First-principles data

With r2SCAN, we obtain for Li2AlSn (P4/mmm, No. 123) a density of 3.65 g cm⁻³, an energy above the convex hull of competing phases of 73 meV/atom, a cohesive energy per atom of 2.74 eV atom⁻¹ and a density of states at the Fermi energy of 0.30 per eV per atom.
With PBEsol, we obtain for Mg2PdZn (Fm-3m) an average volume per atom of 16.2 Å³ per atom.
With HSE06, we obtain for SrOsCdH6 (F-43m, No. 216) a calculated energy gap of 3.74 eV.
Calculations on SrGaSi (P-6m2) with r²SCAN+rVV10 yield a total magnetic moment per atom of 0.00 μB/atom.
With r2SCAN, we obtain for MgIrIn2 (Fm-3m) an average volume per atom of 18.1 Å³ per atom.
With r²SCAN+rVV10, we obtain for TiNb2Cd (F-43m, No. 216) an E_form of 0.15 eV atom⁻¹.
With r2SCAN, we obtain for CsZnSb2 (P2_1/c, No. 14) an average volume per atom of 38.4 Å³ per atom.
With r²SCAN+rVV10, we obtain for Cs2AgPdI5 (P4/mmm, No. 123) a m_h* along the heaviest direction of 0.80 m_e, an energy separation to the next band at the valence band maximum of 0.54 eV, a minimum interband spacing to the next-higher band over near-edge electron states of 4.05 eV, a smallest energy separation to the next band among states near the valence band maximum of 0.29 eV, a m*_max (electrons and holes, all directions) of 0.80 m_e and a larger of the electron and hole density-of-states effective masses of 0.69 m_e.
When YCuO2 (phase not stated) is measured, the optical gap is 3.5 eV. Calculations on delafossite YCuO2 (R-3m, No. 166) with DD-r²SCANH with spin-orbit coupling yield a calculated energy gap of 4.54 eV.
With evGW0, we obtain for SiH2 (Pnma, No. 62) a calculated energy gap of 4.82 eV.
With r²SCAN+rVV10, we obtain for Rb2Hg3S4 (Ibam, No. 72) a density of 6.10 g cm⁻³, an energy above the convex hull of competing phases of -52 meV/atom and a cohesive energy per atom of 2.51 eV atom⁻¹.
With r²SCAN+rVV10, we obtain for LiBa2CuTe4 (P-4m2) a density of 5.90 g cm⁻³, an energy above the convex hull of competing phases of 66 meV/atom, a cohesive energy per atom of 3.75 eV atom⁻¹ and a density of states at the Fermi energy of 0.12 per eV per atom.
Calculations on ScZrF7 (Amm2, No. 38) with r2SCAN yield an average volume per atom of 15.7 Å³ per atom.
Calculations on Pb2SnGeTe4 (Cmmm, No. 65) with r²SCAN+rVV10 yield a total magnetic moment per atom of 0.00 μB/atom.
Calculations on RaPt2 (Fd-3m, No. 227) with r²SCAN, from the optical spectrum yield a plasma frequency of the conduction electrons of 3.10 eV.
Measurements on KN3 (I4/mcm) find a formation enthalpy of -0.33 kcal/mol. With r²SCAN+rVV10, we obtain for KN3 (R-3m, No. 166) an E_form of -0.20 eV atom⁻¹.